| compound | space group | system | functional | remark | result |
|---|---|---|---|---|---|
| Fr2CuF6 | #225 | oxygen dopant on a fluorine site, sublattice concentration 1/24 | r2SCAN | doubtful | spin polarisation near the Fermi level 97.51 %; net spin magnetization integrated over the cell 3 μB; largest on-site spin moment 1.074 μB |
| GdP | Fm-3m | (110) surface, 10.0 Å film | PBEsol | doubtful | spin polarisation near the Fermi level 19.64 % |
| CoNi2Zn | #139 | (100) slab, 7.1 Å slab | r2SCAN+rVV10 | doubtful | spin polarisation near the Fermi level -64.48 % |
| antiperovskite MgCo3C | #221 | lead dopant on a magnesium site, sublattice concentration 1/8 | HSE06 | - | spin polarisation near the Fermi level -34.83 %; largest on-site spin moment 1.700 μB |
| FeNi7 | #139 | neutral interstitial hydrogen atom, 32-atom supercell | r2SCAN | doubtful: the average over energy may be far from the value at the Fermi level itself, and can even change the other way | spin polarisation near the Fermi level -67.71 % |
| Ti2ZrMoTe8 | #10 | two-dimensional structure, 2 layers thick | rVV10 | not the ground state; doubtful | spin polarisation near the Fermi level 4.02 % |
| WCrO4 | Cmmm | (010) surface, 13.4 Å film | HSE06 | not the ground state; doubtful | spin polarisation near the Fermi level 75.19 % |
| Ca2CoNiN2 | #47 | neutral interstitial helium atom, 24-atom supercell | r2SCAN | - | spin polarisation near the Fermi level -30.81 %; net spin magnetization integrated over the cell 11.4 μB; largest on-site spin moment 1.819 μB |
| PtNi4Cu4 | #139 | (100) slab, 3.8 Å slab | r2SCAN | doubtful | spin polarisation near the Fermi level -49.20 % |
| MnRh2Al | Fm-3m | (110) surface, 4.2 Å film | LDA | doubtful | spin polarisation near the Fermi level 30.82 % |
| Heusler Co2FeSi | - | - | BEEF-vdW | doubtful | spin polarisation near the Fermi level -66.63 % |
| L10 AuCu | P4/mmm | Co substituting for Cu, 1 in 16 | LDA | doubtful | spin polarisation near the Fermi level -28.27 % |
| Heusler FeCo2Ga | - | (110) slab, 8.0 Å slab | rev-vdW-DF2 | doubtful | spin polarisation near the Fermi level -23.27 % |
| CoPtPdNi | #119 | (100) slab, 5.6 Å slab | PBEsol | doubtful | spin polarisation near the Fermi level -73.32 % |
| MnAu8Cu2 | - | thin (110)-oriented layer, slab thickness of about 8 Å, indexed in the ordered cell, Au atoms nearest the surface replaced with Pd | WC | doubtful | spin polarisation near the Fermi level -10.48 % |
| Mo4GaS8 | F-43m | - | PBEsol | doubtful: the smearing may have much effect on the result | spin polarisation near the Fermi level -5.67 %; largest on-site spin moment 0.096 μB |